BEEF-vdW run on tetragonal Ga3Ti2(110) slab [P4/m], 13.2 Å thick film finished: WF = 3.93 eV
PBEsol+D3(BJ) run on tetragonal B3N2As(100) slab [I-4m2], 7.1 Å thick film (remark: doubtful) finished: WF = 4.14 eV
rev-vdW-DF2 run on tetragonal Bi2RhCa(101) slab [P4/nmm], 8.2 Å thick film finished: WF = 4.07 eV
DFT-PBEsol run on Ti3Au4 [I4/mmm], (100) surface, 8.4 Å film finished: WF = 4.09 eV
OFR2 run on tetragonal Zn2ZrMg(110) slab [P4/mmm], 10.9 Å thick film finished: WF = 3.80 eV
rev-vdW-DF2 run on monoclinic Mo3Hf2Si4(010) slab [P21/c], 6.7 Å thick film finished: WF = 4.12 eV
DFT (r2SCAN) run on SnSb3Te6, iodine on the tellurium site (site 3 of 6) in a sheet, 1 out of 12 (remark: doubtful) finished: WF = 4.97 eV
DFT (r2SCAN) run on orthorhombic TiNb2HfO8(100) slab [Cmm2], 10.1 Å thick film finished: WF = 4.24 eV
BEEF-vdW run on tetragonal Zn4Mg5(100) slab [I4/mmm], 4.4 Å thick film finished: WF = 3.84 eV
DFT (r2SCAN) run on cubic MnTa(110) slab [Pm-3m], 12.8 Å thick film finished: WF = 4.76 eV
hybrid DFT (HSE06) run on hexagonal Ga5IrZr3(10-10) slab [P-62m], 11.5 Å thick film finished: WF = 3.69 eV
DFT-PBEsol run on Zr3Ti2N5 [Immm], (010) surface, 6.7 Å film finished: WF = 2.47 eV
DFT (r2SCAN) run on orthorhombic In6Au2Pd(001) slab [Immm], 6.9 Å thick film finished: WF = 4.33 eV
DFT (r2SCAN) run on tetragonal Al3CuAg3(110) slab [I4mm], 4.2 Å thick film finished: WF = 4.21 eV
DFT (r2SCAN) run on tetragonal AlNi2Mg(110) slab [P4/mmm], 8.1 Å thick film finished: WF = 4.35 eV
hybrid DFT (HSE06) run on CoCu2 [P-6m2], (11-20) surface, 7.4 Å film finished: WF = 4.27 eV
SCAN+rVV10 run on monoclinic Al7Ti3(110) slab [C2/m], 3.7 Å thick film finished: WF = 4.28 eV
DFT (LDA) run on tetragonal TaTiSb(100) slab [I4/mmm], 8.0 Å thick film finished: WF = 4.54 eV
DFT (r2SCAN) run on TaNi2Te3, Mn substituting for Ni (9-fold site) in a sheet, 1 in 12 (remark: doubtful: the result may have an error that comes from the set-up or the analysis) finished: WF = 4.60 eV
TM run on D019 Ir3W(10-10) slab, 19.0 Å thick film finished: WF = 5.08 eV
hybrid DFT (HSE06) run on tetragonal TaLaGe(100) slab [P4/nmm], 10.1 Å thick film finished: WF = 3.26 eV
hybrid DFT (HSE06) run on hexagonal V4N2PAs(11-20) slab [P-6m2], 6.0 Å thick film finished: WF = 4.63 eV
hybrid DFT (HSE06) run on ZrCoZn [P-62m], (10-10) surface, 11.7 Å film finished: WF = 3.52 eV
r2SCAN+SOC run on monoclinic Nb3Hf2C2N3(100) slab [C2/m], 9.2 Å thick film finished: WF = 4.48 eV